First-principles data

According to RPBE, 4-atom palladium cluster on the (100) surface of copper (most stable structure located, not reacted with the substrate) (remark: the same calculation in r2SCAN+rVV10 missed its lab check; a larger cell may hold a lower, longer shape; this method wrongly makes the bulk metal magnetic) has a per-atom energy with the bulk metal as zero of 0.07 eV.